Simulation summary

Compound & Symmetry & Functional & Remark & Highest zone-center phonon [cm-1] \\
\hline
InYSn2 & P4/mmm & HSE & without LO-TO splitting & 162 \\